DFT results

tetragonal SrTiO3 (I4/mcm), Ni on Ti's site, net spin 0 μB at charge 0 and 1 μB at charge -1 by r²SCAN (remark: one charge is never the lowest (negative U); depends on the cell's size; may include a distortion of the host itself; from an extrapolated curve; such barriers missed their lab check, and real ones can be far lower) -> classical capture barrier from the configuration-coordinate curves (electron capture at charge 0) 0.05 eV
bare Ta(110) slab, F atom (bonded to 3 Ta of the surface; one of 4 alike) of reacted hexafluorobutadiene (split into 4 × F (on Ta) and C4F2 (on Ta)), surface coverage 0.81 nm⁻² by PBEsol ΔSCF on r2SCAN+rVV10 geometries (remark: its lab check passed, but had no case like this; other products may be lower) -> core-level F 1s binding energy (from the Fermi level, calibrated to one measured line) 685.38 eV
adsorbed CHOH → adsorbed HCO + adsorbed H on η2-CuAl(001) with Al/Cu termination, lattice axes labelled so that b < c < a by r2SCAN+rVV10//rev-vdW-DF2 (remark: not checked against measurements) -> reaction energy (each species adsorbed separately) -0.54 eV
solid La(C2H12B2N)3(thf) (C2H12B2N has SMILES [BH3-][N+]([BH3-])(C)C), molecular crystal, space group Pca21, 8 formula units per primitive cell, hypothetical packing copied from the Nd analogue, an ordered model of a disordered crystal by rev-vdW-DF2 -> density 1.246 g/cm³, shortest lattice constant 10.417 Å, middle lattice constant 20.355 Å, longest lattice constant 21.428 Å
polar o-ZrO₂ with 12.5% of the cations replaced by Y and 3.12% of the O sites left vacant as compensation, on a (001) polar-phase template at -2% epitaxial strain, in its own energetically favored orientation, one Zr₂₈Y₄O₆₂ quasirandom configuration by PBEsol (remark: not checked against measurements; a more distorted form of the stress-free polar phase is lower) -> energy relative to the polar Pca21 film -23.4 meV per formula unit
aqueous [Mn(C₂H₃N₃)₂(H₂O)₄]²⁺ ion, octahedral, sextet, ligand bound by 2 ring N, protonated at ring N ×2; ligand, in any protonation state: 1,2,4-triazole by B3LYP-D4/C-PCM with no outer waters -> shortest bond length from Mn to the ligand's ring N 2.212 Å, longest bond length from Mn to the ligand's ring N 2.224 Å, shortest bond length from Mn to water 2.224 Å, longest bond length from Mn to water 2.262 Å
Mo(C6H6)2 adsorbed on bare RuO2(110), coverage 0.85 per nm², intact by r2SCAN+rVV10 (remark: this method missed its lab check; partly dissociated, with a bond stretched by over 18%; the slab's magnetism is unchecked; the slab's magnetism is probably much exaggerated; at best metastable, as a reacted form is lower in r2SCAN+rVV10) -> adsorption energy (negative if bound) -2.65 eV
amorphous ternary oxide containing gallium and zinc in a mole ratio of 5 to 1, O atom (bonded to 3 Ga; 3.77 Å from the defect) at an O vacancy holding one H (charge +1; as H on metal; the missing O was bonded to 2 Ga and 1 Zn; nearest metals Ga at 2.0 Å, Ga at 2.0 Å, Zn at 2.6 Å, Ga at 3.1 Å and Ga at 3.3 Å) by HSE06 on r2SCAN geometries (remark: such values missed their lab check; a learned potential made the glass) -> quadrupole coupling C_Q of ¹⁷O 5.78 MHz